Computed values

TiVO$_{4}$(11$\bar{1}$) slab [P2$_{1}$/c], terminated by O over TiVO$_{2}$ / r2SCAN+U / surface energy 0.63 J/m2